Simulation summary

At the transition-state theory on HSE06-D3(BJ)//r2SCAN+rVV10 level, the reaction O-AlMe2* → O-Al(CH2)* + CH4 (hydrogen transfer between ligands; following O-H* + AlMe3 → O-AlMe2* + CH4; the grafted Al is bonded to one O and one OH of the surface) on alpha-cristobalite SiO2 (101) surface, single silanol coverage 4.9 /nm² (1.63 nm² simulation cell) (remark: not checked against measurements; a lower path may exist) shows a log10[k(100 °C)/s⁻¹] of -28.4, a log10[k(200 °C)/s⁻¹] of -19.6, a log10[k(300 °C)/s⁻¹] of -13.9 and a log10[k(400 °C)/s⁻¹] of -9.8. According to transition-state theory on ωB97M-V//r2SCAN+rVV10, the reaction H* + H* → H2(g) (recombinative desorption) at the two atoms of one dimer (Ge-H and Ge-H) on H-covered Si(001)-2×1 (2.36 nm² cell) (remark: r2SCAN+rVV10 missed its lab check on barriers) has a log10[k(400 °C)/s⁻¹] of -5.3, a log10[k(600 °C)/s⁻¹] of -0.9, a log10[k(800 °C)/s⁻¹] of 1.8 and a log10[k(1000 °C)/s⁻¹] of 3.7.